| crystal | symmetry | case | method | remark | surface energy σ [J/m2] |
|---|---|---|---|---|---|
| Ba2SnSb3 (102) | Pnma, no. 62 | - | r2SCAN+rVV10 | - | 0.50 |
| PrCo2As2 (001) | I4/mmm, no. 139 | - | DFT-r2SCAN | - | 1.04 |
| VS2I2 (01-2) | P-1, no. 2 | - | r2SCAN+D4 | - | 0.18 |
| ordered Mg0.2Zn0.8S (100) | Cmc21, no. 36 | - | DFT-r2SCAN | - | 0.50 |
| MgScGaO4 (10-17) | R3m, no. 160 | - | DFT-r2SCAN | may be polar | 1.64 |
| Zr6C3O2 | C2/m | (10-1) surface | DFT-r2SCAN | - | 1.72 |
| ordered CaHf0.75Ti0.25O3 (103) | I4mm, no. 107 | - | r2SCAN+rVV10 | perhaps lowered by a distortion | 1.37 |
| Y5HfRh6 (001) | Immm, no. 71 | - | DFT-r2SCAN | - | 1.20 |
| pyrite-type PdSb2 (210) | - | - | DFT-r2SCAN | - | 0.81 |
| Ca2LaRuO6 (111) | Pc, no. 7 | - | DFT-r2SCAN | - | 1.22 |
| Zr2PbC | P63/mmc | (10-11) surface | DFT-r2SCAN | - | 1.63 |
| In2BiTe | R-3m | (01-15) surface | RPBE | - | 0.08 |
| BaIrSi (001) | P4/nmm, no. 129 | - | r2SCAN+rVV10 | - | 0.32 |
| Hf2ReOs | Fm-3m | (331) surface | DFT-r2SCAN | - | 3.03 |
| Sn4Te3S | Pmn21 | (110) surface | DFT-r2SCAN | - | 0.17 |
| BaSnTeO6 | P312 | (2-1-12) surface | DFT-r2SCAN | - | 0.92 |
| Pb5Bi4 (22-1) | C2/m, no. 12 | - | r2SCAN+rVV10 | - | 0.45 |
| AgIr2S4 (111) | Fd-3m, no. 227 | - | DFT-r2SCAN | - | 1.02 |
| Fe3Co (311) | P4/mmm, no. 123 | - | DFT-r2SCAN | - | 2.81 |
| NaCu3Ru4O12 | Im-3 | (310) surface | DFT-r2SCAN | - | 1.57 |
| Cu2HgSnTe2S2 | P1 | (111) surface | r2SCAN+rVV10 | may be polar | 0.51 |
| TiWCu (001) | P4/nmm, no. 129 | - | DFT-r2SCAN | - | 2.14 |
| IrB2 (110) | Pmmn, no. 59 | - | DFT-r2SCAN | - | 1.02 |
| RbPdCd3 (01-12) | R-3m, no. 166 | - | r2SCAN+rVV10 | - | 0.57 |